{"compound": "otherwise H-covered 4H-SiC(0001̄)", "system": "reaction H2(g) + Cl* → H* + HCl(g) (exchange with a surface group; the two bonds swap partners) at a surface C atom, H* on an C next to the site, 0.98 nm² cell", "method": "transition-state theory on RPBE//r²SCAN+rVV10", "remark": "not checked against measurements", "log10 of the rate of crossing the barrier in s⁻¹ (from the gas at 1 Torr, per free site, 1100 °C)": -3.9, "log10 of the rate of crossing the barrier in s⁻¹ (from the gas at 1 Torr, per free site, 1350 °C)": -2.3, "log10 of the rate of crossing the barrier in s⁻¹ (from the gas at 1 Torr, per free site, 1600 °C)": -1.2}